Simulation summary

- (100) face of Cu2O with 5.6 bridging OH groups per square nanometer, as a model of natively oxidized copper, against methylated amorphous SiO2 with 2.8 Si-CH3 and 1.4 OH groups per square nanometer, as a model of SiOCH, initial uptake of bis(ethylcyclopentadienyl)ruthenium after the inhibitor ethanol (100 Pa; a layer with a one-molecule gap in each cell wherever it stays), precursor partial pressure 10 Pa: transition-state theory on HSE06-D3(BJ)//r2SCAN+rVV10 (no better than guessing on published processes) (remark: r2SCAN+rVV10 missed its lab check on sticking probabilities; first steps on ideal surfaces, not a film's selectivity; one patch of a glass that a learned potential made; the limits are for a further step that takes 1 s or no time; the slab may have a lower form; this approach missed its lab check on selectivity; uptake on SiOCH is rough; uptake on oxidised Cu is rough) lower limit of log10 of the uptake rate on oxidised Cu over that on SiOCH (150 °C) 0.0, upper limit of log10 of the uptake rate on oxidised Cu over that on SiOCH (150 °C) 3.4